TiGeO4 (space group I-4m2) was studied in HSE, where its average volume per atom equals 11 Å^3/atom.
Within HSE12+SOC, the (11-20) intermetallic Li4SrBi2 surface (space group R-3m) (9.5 Å film) is found to have a computed Eg of 0.9 eV.
A neutral Ga vacancy in InGaS2 (space group P63mc) (32-atom cell) was studied in rev-vdW-DF2 (remark: doubtful: the moment doesn't fit the electron count, so bands are partly filled on this k-mesh), where its net spin magnetization integrated over the cell equals 0.556 Bohr magnetons and its largest local magnetic moment (spin contribution) equals 0.049 Bohr magnetons.
Within HISS, a (10-10) film of Y3PTe2 (about 11 Å thick (on the ordered crystal's own axes)) is found to have a computed Eg of 0.0 eV.
A neutral O vacancy in a sheet of CaO4Cl2 (28-atom cell) was studied in r²SCAN (remark: doubtful), where its E_vac − E_VBM equals 4.9 eV.
the manganese silicide Mn13Si3 (space group Pm-3m) was studied in OFR2, where its density of states N(E) averaged over approximately EF ± 0.4 eV equals 0.960 states/eV per atom, its near-EF spin polarization equals 46.57 % and its largest local magnetic moment (spin contribution) equals 2.249 Bohr magnetons.
Within r²SCAN, the (110) face of yttrium silver sulfide YAgS2 (space group C2/m) (11.5 Å film) is found to have an E_vac − E_VBM of 5.6 eV.
Within GGA-PBEsol, intermetallic NiAu4Ag (space group P4/mmm) is found to have a density of states N(E) averaged over approximately EF ± 0.4 eV of 0.680 states/eV per atom.